platinum dialuminide (PtAl2) in Fm-3m, CaF2-type lattice under a superposed hydrostatic pressure of 4 GPa, sheared in the (001) plane in the [110] direction, other stresses relaxed, referenced to the compressed state by r2SCAN (remark: past the first instability in r2SCAN) => enthalpy per atom relative to the unsheared state at a shear strain of 31.5% 199.5 meV per atom, enthalpy per atom relative to the unsheared state at a shear strain of 35% 243.1 meV per atom
tantalum trialuminide (TaAl3) in I4/mmm, TiAl3-type (D022) structure, pulled in tension along [001] under a constant hydrostatic pressure of 8 GPa, other stresses allowed to relax, with stress and strain zeroed at the pressurized state by r2SCAN => strain enthalpy at 1% tensile strain 1.5 meV per atom, strain enthalpy at 2.5% tensile strain 9.1 meV per atom, strain enthalpy at 5% tensile strain 35.2 meV per atom, strain enthalpy at 7.5% tensile strain 76.5 meV per atom, strain enthalpy at 10% tensile strain 131.0 meV per atom, strain enthalpy at 12.5% tensile strain 196.6 meV per atom
indium arsenide (InAs) in F-43m, constant hydrostatic P = 4 GPa, tension ∥ [100], other σij relaxed, σ and ε referenced to the state under P alone by r2SCAN => strain enthalpy at 15% tensile strain 108.6 meV per atom, strain enthalpy at 17.5% tensile strain 149.3 meV per atom, strain enthalpy at 20% tensile strain 196.1 meV per atom
tungsten carbide (WC) in P-6m2, isostructural with WC, tensile axis [2-1-10], superposed isotropic tensile stress held at 2 GPa, remaining stresses relaxed, stress and strain with respect to the hydrostatically expanded crystal by r2SCAN => strain enthalpy at 1% tensile strain 2.0 meV per atom, strain enthalpy at 2.5% tensile strain 12.1 meV per atom, strain enthalpy at 5% tensile strain 45.7 meV per atom, strain enthalpy at 7.5% tensile strain 96.8 meV per atom, strain enthalpy at 10% tensile strain 162.9 meV per atom, strain enthalpy at 12.5% tensile strain 240.4 meV per atom